{"formula": "beta-Ga₂O₃", "case": "(Zn_{Ga}–Hᵢ) defect complex, charge +1, spin 1/2, on the Ga site with 4 O at a mean 1.84 Å, about C1 symmetry, nucleus: Ga with 6 O at 1.92 to 2.06 Å, 2.04 Å from the atom with the most spin", "xc": "PBEsol on HSE06 geometries", "remark": "the isotropic part lacks core polarization", "⁶⁹Ga isotropic hyperfine coupling [MHz]": -41.2, "Ga-69 dipolar hyperfine constant A_dip (A∥ = A_iso + 2A_dip) [MHz]": -0.27}
{"formula": "GaN", "case": "Mo_{Ga}, charge +1, spin 1, about C3v symmetry, nucleus: Ga with 4 N at 1.93 to 1.99 Å, 3.17 Å from the atom with the most spin, mean of 3 alike", "xc": "DD-PBE0 on HSE06 geometries", "remark": "the isotropic part lacks core polarization", "⁶⁹Ga isotropic hyperfine coupling [MHz]": 51.7, "Ga-69 dipolar hyperfine constant A_dip (A∥ = A_iso + 2A_dip) [MHz]": 2.67}